Formula; Symmetry; Case; Theory; Remark; Result; expt.
Ba2IrRhNb2F2; #115; -; DFT (PBEsol); -; volume per atom 24.4 Å^3/atom; -
Mg2SiSe4; Fd-3m; -; DFT (r2SCAN); without LO-TO splitting; highest optical phonon frequency at Γ 398 1/cm; -
Fr2NiF6; #225; -; BEEF-vdW; -; electron effective mass 4.72 mₑ; -
PuAl2; #191; -; DFT (PBEsol); not the ground state; "⟨v_F⟩ 2.088 10⁵ m/s; degree of spin polarisation around E_F 62.31 %; Hill shear modulus 54.04 GPa; Hill-averaged Young's modulus 128.0 GPa; elastic stiffness constant C11 168.6 GPa; elastic stiffness constant C12 39.24 GPa"; -
PtIn3; #139; -; PET-OMat-S (machine-learned potential); doubtful: the cell is unstable against strain in DFT; "elastic stiffness constant C11 48.57 GPa; elastic stiffness constant C12 81.15 GPa; elastic stiffness constant C13 51.96 GPa; elastic stiffness constant C33 73.60 GPa; elastic stiffness constant C44 -12.55 GPa"; -
SrPb5Te6; #12; -; PET-OMat-S (machine-learned potential); without LO-TO splitting; highest optical phonon frequency at Γ 115 1/cm; -
In2Al2NAs3; Amm2; +6.75% shear strain between [100] and [001]; DFT (r2SCAN); -; "ΔE vs. the undeformed cell 13.01 meV/atom; shear component of the stress tensor 2.863 GPa"; -
cubic MoC; -; -; DFT (LDA); doubtful: it includes the strain energy of another functional's geometry; ΔE relative to the WC-type structure 303.3 meV/atom; -
C6H10Se6; C2; at 6 GPa; r2SCAN+D3(BJ); -; "cell parameter a 14.62 Å; lattice parameter b 5.316 Å; c-axis lattice parameter 6.584 Å; density ρ 3.685 g/cc; ⟨d_NN⟩ 1.337 Å; average distance from the Se site to its first coordination shell 1.785 Å"; -
Mo4S6TeSe; #6; -; GFN1-xTB (tight binding); doubtful: it relaxed to a cell whose proportions differ from the given one's by over 8%; minimum optical phonon frequency ω_min at the Γ point (imaginary modes negative) 33.73 1/cm; -
Te2Se; #186; -; TASK; -; electron effective mass 0.17 mₑ; -
Fe3CoPdCu; #156; -; PET-OMat-S (machine-learned potential); -; bulk elastic modulus 164 GPa; -
scheelite-type SrMoO4; #88; -; HISS; -; electron effective mass 2.37 mₑ; -
La5BiSe4; #87; -; hybrid DFT (HSE06); doubtful: it includes the strain energy of another functional's geometry; E_form -2.01 eV/atom; -
Bi4SSeTe4; Cm; -; optB88-vdW; -; electron effective mass 0.13 mₑ; -
ScZrNO2; Imma; -; DFT (PBEsol); -; volume per atom 12.2 Å^3/atom; -
Cu2CdSiSe2Te2; #42; -2.25% (100) biaxial strain; DFT (LDA); -; calculated energy gap 0.15 eV; -
InSe; -; 2D form, uniaxially strained by +0.8% along a shortest lattice vector; PBEsol+D3(BJ); -; "ΔE vs. the undeformed cell 0.204 meV/atom; uniaxial membrane stress (negative in compression) 0.415 N/m"; -
SrSnO3; #74; +1% (100) biaxial strain; DFT (PBEsol); -; electron effective mass 0.34 mₑ; -
ZrNb2N; P4/nmm; -; DFT (r2SCAN); -; bulk elastic modulus 199 GPa; -
PdCuIn2Bi4; #156; -; DFT (r2SCAN); -; volume per atom 26.7 Å^3/atom; -
Cd2ZnSSe2; #36; -; Stillinger-Weber (force field); -; volume per atom 24.9 Å^3/atom; -
Fe3GaIn2; P4/mmm; -; MACE-MPA-0 (machine-learned potential); -; E_form 0.18 eV/atom; -
NbCo2Pb; Fm-3m; -; DFT (PBEsol); -; E_form 0.18 eV/atom; -
PbSi5Ge6; #156; under an applied pressure of 0.5 GPa; hybrid DFT (HSE06); -; volume per atom 22.7 Å^3/atom; -
bcc Fe; Im-3m; spins 120° spiral; AM05; -; magnetic moment per atom 0.00 μ_B/atom; Fe (Im-3m): saturation moment per atom 2.2 μB (bulk)
BaCuSO; Pmmm; +1.5% uniaxial strain along [001]; DFT (r2SCAN); -; calculated energy gap 0.00 eV; -
Pb2SnTi3O9; #123; under an applied pressure of 2 GPa; DFT (r2SCAN); -; volume per atom 12.0 Å^3/atom; -
BaYCo2O5; P4/mmm; spins alternating (001) planes; MGGAC; -; "density of states within about 0.2 eV of the Fermi energy 0.639 states/eV per atom; highest spin magnetic moment among all atomic sites 2.406 Bohr magnetons"; -
BaPbTa2O6; #123; -; MACE-MPA-0 (machine-learned potential); -; minimum optical phonon frequency ω_min at the Γ point (imaginary modes negative) 51.67 1/cm; -
Ga3PAs2; I-4m2; -; DFT (r2SCAN); -; E_form -0.47 eV/atom; -
PtNi2CuTi4; #99; -; DFT (r2SCAN); -; "density of states within about 0.2 eV of the Fermi energy 1.228 states/eV per atom; Hill-averaged Young's modulus 90.85 GPa; elastic stiffness constant C11 178.4 GPa; elastic stiffness constant C12 152.8 GPa; elastic stiffness constant C13 165.1 GPa; elastic stiffness constant C33 202.0 GPa"; -